Computed values

BaSeS3 (Pnma) | r²SCAN+rVV10 | hole effective mass along c: 0.82 m₀ | hole effective mass along b: 1.2 m₀ | hole effective mass along [100]: 4.9 m₀